Relaxed structures from a DFT study of the reaction Mo(CH2CHCH2)Cp(CO)2* + O* → MoCp(CO)2* + CH2CH(CH2)O* on Mo(110) precovered with 9.1 O per nm²

They can include metastable forms and reference structures, such as a clean host or a free molecule. Learned potentials proposed many of the starting structures, and made any amorphous part.

A slab (Mo100O16), relaxed in rev-vdW-DF2 with the first 50 atoms held:
116
Lattice="13.6343 0 0 -4.5448 12.8545 0 0 0 25" pbc="T T F"
Mo 0 0 6
Mo 2.727 0 6
Mo 5.454 0 6
Mo 8.181 0 6
Mo 10.907 0 6
Mo -0.909 2.571 6
Mo 1.818 2.571 6
Mo 4.545 2.571 6
Mo 7.272 2.571 6
Mo 9.998 2.571 6
Mo -1.818 5.142 6
Mo 0.909 5.142 6
Mo 3.636 5.142 6
Mo 6.363 5.142 6
Mo 9.089 5.142 6
Mo -2.727 7.713 6
Mo 0 7.713 6
Mo 2.727 7.713 6
Mo 5.454 7.713 6
Mo 8.181 7.713 6
Mo -3.636 10.284 6
Mo -0.909 10.284 6
Mo 1.818 10.284 6
Mo 4.545 10.284 6
Mo 7.272 10.284 6
Mo 0.909 1.286 8.226
Mo 3.636 1.286 8.226
Mo 6.363 1.286 8.226
Mo 9.089 1.286 8.226
Mo 11.816 1.286 8.226
Mo 0 3.856 8.226
Mo 2.727 3.856 8.226
Mo 5.454 3.856 8.226
Mo 8.181 3.856 8.226
Mo 10.907 3.856 8.226
Mo -0.909 6.427 8.226
Mo 1.818 6.427 8.226
Mo 4.545 6.427 8.226
Mo 7.272 6.427 8.226
Mo 9.999 6.427 8.226
Mo -1.818 8.998 8.226
Mo 0.909 8.998 8.226
Mo 3.636 8.998 8.226
Mo 6.363 8.998 8.226
Mo 9.089 8.998 8.226
Mo -2.727 11.569 8.226
Mo 0 11.569 8.226
Mo 2.727 11.569 8.226
Mo 5.454 11.569 8.226
Mo 8.181 11.569 8.226
Mo 8.173 0.022 10.438
Mo 4.55 2.579 10.449
Mo 7.265 2.585 10.397
Mo 9.07 5.14 10.389
Mo 5.453 7.702 10.443
Mo 4.554 10.274 10.443
Mo 2.711 0.028 10.476
Mo 5.461 0.013 10.455
Mo 13.607 0.018 10.466
Mo -0.908 2.581 10.482
Mo 1.807 2.601 10.466
Mo 9.99 2.568 10.462
Mo 0.921 5.148 10.47
Mo 3.639 5.144 10.459
Mo 6.35 5.135 10.456
Mo 11.798 5.142 10.456
Mo -0.012 7.725 10.483
Mo 2.739 7.712 10.479
Mo 8.147 7.711 10.455
Mo 10.873 7.724 10.469
Mo -0.929 10.3 10.492
Mo 1.826 10.295 10.482
Mo 7.236 10.282 10.453
Mo 9.963 10.302 10.47
Mo 6.361 12.841 10.501
Mo 3.555 1.264 12.642
Mo 8.978 1.332 12.584
Mo 5.507 3.758 12.587
Mo 8.166 3.871 12.561
Mo 10.782 3.955 12.586
Mo 7.357 6.404 12.577
Mo -0.93 6.545 12.649
Mo 10.003 6.479 12.646
Mo 3.622 8.94 12.642
Mo 9.059 9.103 12.599
Mo 6.327 1.203 12.652
Mo 0.856 1.361 12.699
Mo 11.741 1.382 12.743
Mo 2.759 3.855 12.722
Mo 1.817 6.443 12.72
Mo 4.592 6.354 12.712
Mo 0.844 9.011 12.733
Mo -1.882 9.121 12.742
Mo 2.709 11.484 12.672
Mo -0.072 11.569 12.714
Mo 5.375 11.6 12.654
Mo -2.802 11.67 12.716
Mo 8.18 11.669 12.707
Mo -0.07 4.027 12.775
Mo 6.309 8.992 12.76
O 10.245 0.421 13.814
O 12.103 3.109 13.831
O 6.086 7.32 13.836
O -2.316 7.428 13.848
O 6.808 10.632 13.816
O 13.13 0.418 13.888
O 2.256 2.204 13.867
O 4.275 4.65 13.868
O 1.376 4.784 13.891
O 0.465 7.341 13.899
O 3.288 7.334 13.867
O -0.457 9.948 13.937
O 2.356 9.879 13.871
O -3.338 10.057 13.868
O -1.396 12.53 13.886
O 1.401 12.492 13.859
